First-principles data

compound  case  method  remark  O 1s BE (vs. E_vac of the adsorbate-free surface, one-point calibration to experiment) [eV]  O 1s CLS relative to the substrate component [eV]
hydroxylated α-Al2O3(0001), with 15.3 bridging OH per nm²  surface O atom (bonded to H and 2 Al, and to Ti of the adsorbate; donating 2 H bonds to O; level with the adsorbate-free surface's top heavy atom; one of 3 alike) beside intact adsorbed TiI4, coverage 0.73 per nm²  HSE06 ΔSCF on r2SCAN+rVV10 geometries  its lab check passed, but had no case like this  535.93  1.77
CH₃-functionalized a-SiO₂ with 4.1 Si-CH₃ sites per nm²  O atom (in a molecule with no bond to the surface; bonded to C; accepting an H bond from O) of intact adsorbed hexafluoroacetylacetone (enol), coverage = 0.69/nm2  HSE06 ΔSCF on r2SCAN+rVV10 geometries  its lab check passed, but had no case like this; one small patch, and a learned potential made the glass; at best metastable, as a reacted form is lower  537.40  0.13